Calculated properties

At the ωB97X-D3(BJ) level, gaseous Zr(SiH3)(NMe2)3 (name: tris(dimethylamido)(silyl)zirconium) shows a Zr–Si distance of 2.742 Å, a Zr–N distance (center to ligand) of 2.021 Å, a N–Zr–N angle of 114 degrees and an angle N-Zr-Si of 105 degrees.